Task: estimate the PBEsol ΔSCF on r²SCAN+rVV10 geometries result for a surface Ru atom (bonded to 2 H and 9 Ru; level with the adsorbate-free surface's top heavy atom; one of 3 alike) beside reacted Hf(NEt2)4 (turned into C16H41HfN4 (with H from the slab, with no bond to the surface)) on H-covered Ru(0001) (θ = 1 ML, fcc sites) (coverage 0.63 per nm²) (remark: its lab check passed, but had no case like this; other products may be lower).
Answer: core-level Ru 3d5/2 binding energy (from the Fermi level, calibrated to one measured line) 279.72 eV and core-level Ru 3d5/2 binding-energy shift (relative to the substrate's own line) -0.27 eV